Computed values

Fe3Pd12Al (space group P4/mmm)
functional: DFT-r2SCAN
plasma frequency: 4.06 eV
rms Fermi velocity: 4.34 ×10⁵ m/s
resistivity times mean free path: 17.0 ×10⁻¹⁶ Ω m²
lowest plasma frequency: 3.88 eV
highest plasma frequency: 4.15 eV
resistivity times mean free path along best axis: 15.9 ×10⁻¹⁶ Ω m²

LaAl3Ge (space group I4mm)
functional: DFT-r2SCAN
volume: 20.7 Å³ per atom